DFT results

Crystal, Space group, Case, Functional, Remark, Result
HfGaGe, Cmcm, (131) facet, r2SCAN, "on (131), C next to Hf, H to Ga and Hf", barrier to splitting gaseous CH4 in r2SCAN 0.692 eV; barrier to splitting adsorbed CH4 in r2SCAN 0.91 eV; transition-state energy for splitting CH4 in r2SCAN 0.69 eV; energy of CH4's fragments side by side in r2SCAN 0.34 eV
Cu2HgSnTe3S, Cm, (010) surface, r2SCAN, "on the CuTe2 side of (010), C next to Cu, H to Cu and Te", barrier to splitting gaseous CH4 in r2SCAN 2.03 eV; barrier to splitting adsorbed CH4 in r2SCAN 2.11 eV; transition-state energy for splitting CH4 in r2SCAN 2.03 eV; energy of CH4's fragments side by side in r2SCAN 1.81 eV
PbGd2O2, I4/mmm, (001) surface, r2SCAN, "on the Gd side of (001), next to Gd", barrier to splitting gaseous CH4 in r2SCAN 1.312 eV; transition-state energy for splitting CH4 in r2SCAN 1.31 eV; energy of CH4's fragments side by side in r2SCAN -0.62 eV
Mg9Sn5, P6_3/m, (11-23) facet, r2SCAN, "on (11−23), C next to Mg, H to Sn", barrier to splitting gaseous CH4 in r2SCAN 1.553 eV; transition-state energy for splitting CH4 in r2SCAN 1.55 eV; energy of CH4's fragments side by side in r2SCAN 0.89 eV
CaZn2AlSi, Imm2, (001) facet, r2SCAN, "on the Zn side of (001), next to Zn", barrier to splitting gaseous CH4 in r2SCAN 1.223 eV; barrier to splitting adsorbed CH4 in r2SCAN 1.33 eV; transition-state energy for splitting CH4 in r2SCAN 1.22 eV
Ca5Zn3, I4/mcm, (001) facet, r2SCAN, "on (001), next to Ca", barrier to splitting gaseous CH4 in r2SCAN 1.155 eV; energy of CH4's fragments side by side in r2SCAN -0.57 eV; transition-state energy for splitting CH4 in r2SCAN 1.16 eV
Sc4O5, I4/m, (130) facet, r2SCAN, "on (130), next to Sc", barrier to splitting gaseous CH4 in r2SCAN 0.776 eV; barrier to splitting adsorbed CH4 in r2SCAN 0.98 eV; transition-state energy for splitting CH4 in r2SCAN 0.78 eV; energy of CH4's fragments side by side in r2SCAN -1.11 eV
Cd2Mn3O8, C2/m, (100) facet, r2SCAN, "on (100), C next to Cd, H to Cd and O", barrier to splitting gaseous CH4 in r2SCAN 0.94 eV; barrier to splitting adsorbed CH4 in r2SCAN 1.13 eV; transition-state energy for splitting CH4 in r2SCAN 0.94 eV
Y4As3, I-43d, (211) facet, r2SCAN, "on the second side of (211), next to Y", barrier to splitting gaseous CH4 in r2SCAN 0.454 eV; barrier to splitting adsorbed CH4 in r2SCAN 0.69 eV; transition-state energy for splitting CH4 in r2SCAN 0.45 eV; energy of CH4's fragments side by side in r2SCAN -1.31 eV
MnAl3, I4/mmm, (112) facet, r2SCAN, "on (112), next to Mn", barrier to splitting gaseous CH4 in r2SCAN 1.611 eV; transition-state energy for splitting CH4 in r2SCAN 1.61 eV
Sc12Co6In, Im-3, (110) surface, r2SCAN, "on (110), C next to Co and Sc, H to Co", barrier to splitting gaseous CH4 in r2SCAN 0.397 eV; barrier to splitting adsorbed CH4 in r2SCAN 0.63 eV; transition-state energy for splitting CH4 in r2SCAN 0.40 eV
Zr4Zn2O, Fd-3m, (111) facet, r2SCAN, "on the Zr side of (111), next to Zr", barrier to splitting gaseous CH4 in r2SCAN 0.228 eV; barrier to splitting adsorbed CH4 in r2SCAN 0.36 eV; transition-state energy for splitting CH4 in r2SCAN 0.23 eV; energy of CH4's fragments side by side in r2SCAN -1.75 eV
Cu2MnTe2, F-43m, (100) surface, r2SCAN, "on (100), next to Mn", barrier to splitting gaseous CH4 in r2SCAN 1.859 eV; transition-state energy for splitting CH4 in r2SCAN 1.86 eV
ZrPd2P2, P-3m1, (10-11) facet, r2SCAN, "on (10−11), C next to Zr, H to P and Zr", barrier to splitting gaseous CH4 in r2SCAN 1.572 eV; barrier to splitting adsorbed CH4 in r2SCAN 1.68 eV; transition-state energy for splitting CH4 in r2SCAN 1.57 eV; energy of CH4's fragments side by side in r2SCAN 1.45 eV
Sr2PtZn3, Cm, (20-1) surface, r2SCAN, "on the first side of (20−1), C next to Sr, H to Pt and Sr", barrier to splitting gaseous CH4 in r2SCAN 0.876 eV; barrier to splitting adsorbed CH4 in r2SCAN 0.96 eV; transition-state energy for splitting CH4 in r2SCAN 0.88 eV
C38-type manganese aluminum germanide, -, (001) facet, r2SCAN, "on (001), C next to Al, H to Al and Ge", barrier to splitting gaseous CH4 in r2SCAN 1.166 eV; transition-state energy for splitting CH4 in r2SCAN 1.17 eV
γ-germanium telluride, Pnma, (100) facet, r2SCAN, "on (100), C next to Ge, H to Te", barrier to splitting gaseous CH4 in r2SCAN 2.572 eV; energy of CH4's fragments side by side in r2SCAN 1.98 eV; transition-state energy for splitting CH4 in r2SCAN 2.57 eV
B2 RhIn, -, (110) facet, r2SCAN, "on (110), next to Rh", barrier to splitting gaseous CH4 in r2SCAN 0.87 eV; transition-state energy for splitting CH4 in r2SCAN 0.87 eV; energy of CH4's fragments side by side in r2SCAN 0.47 eV
NiRuS4, P2_1/c, (010) facet, r2SCAN, "on (010), C next to Ru, H to S", barrier to splitting gaseous CH4 in r2SCAN 1.94 eV; barrier to splitting adsorbed CH4 in r2SCAN 2.11 eV; transition-state energy for splitting CH4 in r2SCAN 1.94 eV
ordered CdGeAs0.5P1.5, C2, (30-1) facet, r2SCAN, "on (30−1), C nearest to Ge, H to P", barrier to splitting gaseous CH4 in r2SCAN 1.316 eV; barrier to splitting adsorbed CH4 in r2SCAN 1.43 eV; transition-state energy for splitting CH4 in r2SCAN 1.32 eV
Y2Au, Pnma, (010) facet, r2SCAN, "on (010), next to Y", barrier to splitting gaseous CH4 in r2SCAN 0.475 eV; barrier to splitting adsorbed CH4 in r2SCAN 0.64 eV; transition-state energy for splitting CH4 in r2SCAN 0.48 eV; energy of CH4's fragments side by side in r2SCAN -0.98 eV
PrNi5B2, P4/mmm, (100) facet, r2SCAN, "on (100), next to Ni", barrier to splitting gaseous CH4 in r2SCAN 0.882 eV; barrier to splitting adsorbed CH4 in r2SCAN 1.11 eV; transition-state energy for splitting CH4 in r2SCAN 0.88 eV; energy of CH4's fragments side by side in r2SCAN 0.32 eV
ordered BeTe0.75Se0.25, I-42m, (102) facet, r2SCAN, "on (102), C next to Be, H to Be and Te", barrier to splitting gaseous CH4 in r2SCAN 1.513 eV; barrier to splitting adsorbed CH4 in r2SCAN 1.58 eV; transition-state energy for splitting CH4 in r2SCAN 1.51 eV
Hf2AlC MAX phase, -, (0001) facet, r2SCAN, "on the Hf side of (0001), next to Hf", barrier to splitting gaseous CH4 in r2SCAN 0.249 eV; energy of CH4's fragments side by side in r2SCAN -2.56 eV; transition-state energy for splitting CH4 in r2SCAN 0.25 eV
Mn3C2, R-3c, (01-12) facet, r2SCAN, "on (01−12), next to Mn", barrier to splitting gaseous CH4 in r2SCAN 0.868 eV; energy of CH4's fragments side by side in r2SCAN 0.21 eV; transition-state energy for splitting CH4 in r2SCAN 0.87 eV
wurtzite-stannite copper cadmium germanium sulfide, Pmn2_1, (210) facet, r2SCAN, "on (210), C next to Ge, H to Ge and S", barrier to splitting gaseous CH4 in r2SCAN 1.688 eV; barrier to splitting adsorbed CH4 in r2SCAN 1.86 eV; transition-state energy for splitting CH4 in r2SCAN 1.69 eV
Rh, Fm-3m, (111) surface, r2SCAN, on (111), barrier to splitting gaseous CH4 in r2SCAN 0.58 eV; barrier to splitting adsorbed CH4 in r2SCAN 0.66 eV; transition-state energy for splitting CH4 in r2SCAN 0.58 eV; energy of CH4's fragments side by side in r2SCAN 0.01 eV
Zr2CoCuSn2, I-42d, (100) surface, r2SCAN, "on (100), with the saddle 0.07 eV below the gas", barrier to splitting gaseous CH4 in r2SCAN 0.00 eV
Fe2Zn5, C2/m, (31-1) facet, r2SCAN, "on (31−1), next to Fe", barrier to splitting gaseous CH4 in r2SCAN 1.158 eV; transition-state energy for splitting CH4 in r2SCAN 1.16 eV
AgZn2Al, Pmm2, (010) facet, r2SCAN, "on the ZnAl side of (010), next to Al", barrier to splitting gaseous CH4 in r2SCAN 1.976 eV; transition-state energy for splitting CH4 in r2SCAN 1.98 eV
MnP-type platinum monogermanide, -, (011) facet, r2SCAN, "on (011), C next to Ge, H to Ge and Pt", barrier to splitting gaseous CH4 in r2SCAN 1.832 eV; transition-state energy for splitting CH4 in r2SCAN 1.83 eV
Hf2Al3, Fdd2, (100) facet, r2SCAN, "on (100), next to Hf", barrier to splitting gaseous CH4 in r2SCAN 0.497 eV; barrier to splitting adsorbed CH4 in r2SCAN 0.79 eV; transition-state energy for splitting CH4 in r2SCAN 0.50 eV